## ScTh₃P₂O₃N (space group P2₁/m, No. 11)
r²SCAN results
net magnetization: 0.0 μB per atom

## Ti₂RhCu₂Ge₂Si₂ (space group P4/nmm, No. 129)
r²SCAN results
cell volume per atom: 14 Å³/atom

## PbF₄ (space group I4/mmm, No. 139)
r²SCAN results
mass loss as F₂ in the first decomposition step: 6.7 %

## NiSi₂Se₅F (space group C2/m, No. 12)
r²SCAN+rVV10 results
net magnetization: 0.0 μB per atom

## CoSi (space group P21/c)
r²SCAN results
mass per unit volume: 6.86 g cm⁻³
ΔE vs. competing phases: 22 meV per atom
cohesion energy: 5.15 eV atom⁻¹
N(EF): 0.20 per eV per atom
measured: CoSi (P213): density = 6.56 g/cm³ (300 K)

## wolframite-type InVO₄ (space group P2/c, No. 13)
r²SCANh results
calculated Eg: 2.8 eV

## Ag₂TiSnO₆ (space group P-1, No. 2)
r²SCAN+rVV10 results
net magnetization: 0.0 μB per atom

## Cu₂In₂O₅ (space group Pna2₁, No. 33)
r²SCAN results
calculated Eg: 1.1 eV

## Ca2(C2O4)(O2) (space group C2/m)
r²SCAN results
formation enthalpy: -1.9 eV atom⁻¹
measured: CaCO3 (phase not stated): formation enthalpy = -1207.1 kJ/mol (298 K, polymorph not named, listed separately from calcite)

## Mn₃RhH (space group Ama2, No. 40)
r²SCAN results
mass per unit volume: 7.64 g cm⁻³
ΔE vs. competing phases: 46 meV per atom
cohesion energy: 3.71 eV atom⁻¹
N(EF): 0.46 per eV per atom

## Fe₄Al₉ (space group I4/mmm, No. 139), double counting: fixed, bands: r2scan, kelvin: 600
r²SCAN+DMFT at 600 K with a fixed double counting, paramagnetic results
Eg (DMFT, paramagnetic): 0.0 eV
DMFT mass enhancement 1/Z: 1.45
DMFT electronic specific heat coefficient per formula unit: 22.0 mJ/(mol K²)
largest persistent on-site moment along one axis in the paramagnetic DMFT solution: 0.29 μB
maximum root-mean-square z component of the instantaneous local moment in DMFT: 1.59 μB

## Bi₂VTe₅ (space group P-1, No. 2)
r²SCAN+rVV10 results
cell volume per atom: 33 Å³/atom